RuNi2La4 (100) surface (I-42d, no. 122), non-spin-polarized; r2SCAN+rVV10; surface energy 1.00 J/m^2
beta-yttrium (100) surface; r2SCAN+rVV10; surface energy 0.92 J/m^2
ordered Hf0.0625Zr0.9375O2 (100) surface (I-42m, no. 121); r2SCAN (remark: perhaps lowered by a distortion); surface energy 2.41 J/m^2
NdNaS2 (0001) surface (R-3m, no. 166); r2SCAN+rVV10; surface energy 0.61 J/m^2